First-principles data

[r²SCAN+rVV10] FeNi₃(100)/ZrN(100) junction: interface separation energy = 2.99 J m-2, shortest interfacial contact distance = 2.10 Å, contact potential Vc = 2.58 eV
[r²SCAN+rVV10] SnSe₂(0001)/PbSe(111) junction: interface separation energy = 0.256 J m-2, shortest interfacial contact distance = 3.18 Å, interface dipole = 0.991 eV
[r²SCAN+rVV10] Cu₂HgSiSe₄(110)/triclinic HfZrO₄(101) [baddeleyite (-101)] junction: interface separation energy = 0.548 J m-2, shortest interfacial contact distance = 1.95 Å, interface dipole = -0.0569 eV
[r²SCAN+rVV10] F-43m ZnTe(110) on Fd-3m La2Zr2O7(110): interface separation energy = 0.475 J m-2, shortest interfacial contact distance = 1.92 Å, interface dipole = 1.32 eV
[r²SCAN+rVV10] LaPd₃(111)/Ag(111) junction, coincidence cell 2: interface separation energy = 2.27 J m-2, shortest interfacial contact distance = 2.67 Å, contact potential Vc = -0.791 eV
[r²SCAN+rVV10] AlInP₂(100) [zincblende (110)]/ZnSnP₂(110) junction: interface separation energy = 2.05 J m-2, shortest interfacial contact distance = 2.35 Å, interface dipole = -0.00692 eV
[r²SCAN+rVV10] MgO(100)/BaMgF₄(010) junction: interface separation energy = 0.692 J m-2, shortest interfacial contact distance = 2.03 Å, interface dipole = 0.325 eV
[r²SCAN+rVV10] TiSe₂(0001)/SrSiO₃(111̄) junction (remark: this method failed a lab check: work of separation): interface separation energy = 0.228 J m-2